Calculated properties

[rev-vdW-DF2] hydroxylated (101) face of α-cristobalite SiO2 with 4.9 OH nm⁻² present as single silanols, band of the Si-O stretch of OH bonded to Si (the higher in wavenumber of 2 such; one mode per cell) at the reacting site after the step O-Ru(C5H5)(CO)2* + H2O → O-Ru(OH)(CO)2* + CpH (earlier: RuCpEt(CO)2 binds at O-H and loses Et as C2H6), supercell cross-section 1.6 nm² (remark: not checked against measurements; the product may have lower forms): IR intensity per cell with the field normal to the surface = 44 km/mol
[PBEsol] β-Si3N4(0001) with NH2 and NH coverages of 6.0 and 6.0 nm⁻², band of the rock of NH2 bonded to Si (6 modes per cell) at the reacting site before the step N-H* + HfBr4 → N-HfBr3* + HBr, supercell cross-section 1.5 nm² (remark: not checked against measurements): IR intensity per cell with the field normal to the surface = 9.4 km/mol
[rev-vdW-DF2] Si(001)-(2×1) surface terminated with hydrogen except at the reaction site, band of the umbrella of GeH3 bonded to Si (mixed with the umbrella of GeH3 bonded to Ge; one mode per cell) at the reacting site after the step Ge2H6(g) → GeH3* + GeH3* (at the two atoms of one dimer (bare Si and bare Ge)), supercell cross-section 2.4 nm² (remark: not checked against measurements; the product may have lower forms): IR intensity per cell with the field normal to the surface = 150 km/mol